First-principles data

| formula | symmetry | functional | bulk modulus [GPa] |
|---|---|---|---|
| ZrCoNi | Cmcm | HISS | 186 |
| Co2Zn2Ni3 | R3m | SevenNet-l3i5 (machine-learned potential) | 149 |
| ordered AlSb0.6As0.4 | C2 | DFT (PBEsol) | 60 |
| Ag2AuSb4 | C2/m | DFT (PBEsol) | 81 |
| platinum diselenide (PtSe2) | P2_1/c | r²SCAN+rVV10 | 44 |
| Ta5Mn4Ni | P4/mmm | DFT (r2SCAN) | 247 |
| Zr2WAl | P4/mmm | DFT (r2SCAN) | 134 |
| IrCo3Al4 | P4/mmm | DFT (r2SCAN) | 211 |
| Zr2Mn6B | Fm-3m | SevenNet-0 (machine-learned potential) | 163 |
| FeMn2Ni | P2/m | SevenNet-l3i5 (machine-learned potential) | 221 |
| Si3Bi4 | P-43m | DFT (r2SCAN) | 42 |
| Fe4Cd3Ge | P4/mmm | DFT (PBEsol) | 128 |